First-principles data

r2SCAN ΔSCF on r2SCAN+rVV10 geometries predicts that a B atom (bonded to 3 F, and to O of the surface) of intact adsorbed BF3 on amorphous HfO2 with 6.7 F per nm² (coverage 0.84 per nm²) (remark: its lab check passed, but had no case like this; one small patch, and a learned potential made the glass; the surface is metastable, as it has a lower form) has a B 1s core-level binding energy (CLBE, from the surface's pre-adsorption vacuum level, aligned to one measured peak) of 199.83 eV.